r2SCAN+rVV10 predicts that tetragonal RbLaS4(111) (space group P4/nbm) has a surface energy of 0.50 J/m2.

r2SCAN+rVV10 predicts that orthorhombic CdZn3Se4(210) (space group Pmn21) has a surface energy of 0.48 J/m2.

r2SCAN+rVV10 gives cubic TlUF6 (space group Fm-3m) (remark: the magnetic order is undecided) a net moment of 0.12 μB/atom.

r2SCAN+rVV10 gives trigonal Nb3TeBr3Cl4(0001) (space group P3m1) a surface energy of 0.11 J/m2.

r²SCAN gives monoclinic La12Y11GaO24(O2)12 (space group Cm) a volume of 14.1 Å³/atom.

RPA on RPBE's orbitals, for r2SCAN+rVV10's lowest face gives cubic Li2AuGe (space group F-43m) a surface energy by the RPA of 0.72 J/m².

r²SCAN gives cubic AlCr2S4 (space group Fd-3m) (remark: the magnetic order is undecided) a largest atomic moment of 3.08 μB, a magnetisation of 0.63 T, a size of the spin polarisation at Fermi level of 85 % and a lead of parallel spins over the best other order of 0.0 meV per magnetic atom.

r2SCAN+rVV10 predicts that a neutral S vacancy in monoclinic Sc4Te5S (space group C2/m) (S-rich chemical potentials) has a defect formation energy of 4.79 eV.

HSE06, as a correction to r2SCAN+rVV10 predicts that the (110) surface of Cu2HgSnSeS3 (space group Cm) (remark: from the mean of two faces 0.3 eV apart; a learned potential puts a cut that couldn't be used 0.11 J/m² lower) has an ionisation energy by HSE06 at the most stable face of 5.42 eV and an electron affinity by HSE06 of 4.64 eV.

r²SCAN gives the Li interstitial in monoclinic YTa3N6 (space group P21/m) a volume that one added Li atom takes up of 9.3 Å³ and a change of the cell's net moment with one Li atom added of 0.00 μB.

r2SCAN, from the Fermi surface gives trigonal FeCo6Al5 (space group P-3m1) a mean plasma frequency of 2.99 eV.

a search for surface states (r2SCAN) predicts that orthorhombic IrSbS (space group Pca21) (face: (1 0 0)) has a calculated part of the gap that surface states fill of 0.91 eV, a calculated reach of filled surface states into the gap of 0.49 eV and a calculated reach of empty surface states into the gap of 0.42 eV.

r²SCAN predicts that orthorhombic Ti5Ru6Al(001) (space group Immm) has a surface energy of 2.72 J/m2.

r²SCAN predicts that orthorhombic ScZn11Al (space group Imm2) has a volume of 14.8 Å³/atom.

G0W0@r2SCAN predicts that monoclinic Ag(SO2)(AsF6) (space group P21/c) has a calculated excess of the least direct gap over the band gap by G0W0, before the exciton of 0.00 eV.

r2SCANh predicts that hexagonal Al5C3N (space group P63mc) has a net moment of 0.00 μB/atom.

r²SCAN gives the (130) surface of BiCuPtS2 (space group Cmc21) a work function of 4.84 eV.

r²SCAN predicts that tetragonal KAlSe2 (space group I4/mcm) has an energy of formation of -1.32 eV/atom.

r²SCAN gives monoclinic KCo2Se3 (space group P21/m) a bulk modulus of 32 GPa.

r²SCAN gives trigonal BaMg2Sb2 (space group P-3m1) a net moment of 0.00 μB/atom.

r²SCAN gives hexagonal La5Sn3C(10-11) (space group P63/mcm) a surface energy of 0.83 J/m2.

r2SCAN+rVV10 gives monoclinic Mg3Hg2Se5(101) (space group C2) a surface energy of 0.49 J/m2.

r2SCAN+rVV10 gives hcp Gd (space group P63/mmc) a shear modulus of 26 GPa and a Young's modulus of 64 GPa. When it is measured, the shear modulus is 21.8 GPa (α, 298 K) and the Young's modulus is 56.29 GPa.

r²SCAN predicts that orthorhombic Lu3Cu3Ga8(001) (space group Immm) has a surface energy of 1.19 J/m2.

an optimally tuned hybrid (PBE-based, with a spin-orbit correction) gives cubic Ag3Ge5P6 (space group I-43m) a calculated excess of the least direct gap over the band gap, by the optimally tuned hybrid of 0.06 eV.

r²SCAN gives rhombohedral Cu17Sn2(10-11) (space group R-3m) a work function of 4.39 eV.

r²SCAN predicts that monoclinic Tb2PtZn(111) (space group P21/m) has a surface energy of 1.11 J/m2.

r²SCAN gives BaW2TeO9 (space group P21) a net moment of 0.00 μB/atom.

r²SCAN gives cubic PtGeTe (space group P213) an energy of the cheapest swap of two unlike atoms of 0.57 eV.

the study of doping limits (r2SCAN+rVV10, against HSE06's band edges) predicts that tetragonal Al2SnTe (space group P-4m2) has a p-type doping limit above the valence-band top of 0.12 eV and a n-type doping limit below the conduction-band bottom of -0.03 eV.

r²SCAN gives cubic silicon dicarbodiimide (space group Pn-3m) a density of 1.23 g/cm³, an energy above competing phases of 222 meV/atom and a cohesive energy of 5.79 eV/atom.

r²SCAN gives the (101) surface of ZnAl2Se4 (space group I-4) (remark: may be polar) a surface energy of 0.53 J/m2.